Simulation summary

Calculations on the (1 1 0) surface plane of InTlF3 (space group C2/m, #12) (16.7 Å film) with vdW-DF3-opt1 yield an E_vac − E_CBM of 3.79 eV. With PET-OMat-S (machine-learned potential), we obtain for the (1 0 0) surface plane of Co2CaSi2N (space group I4/mmm, #139) (5.5 Å film) a specific surface energy of 1.82 J m-2.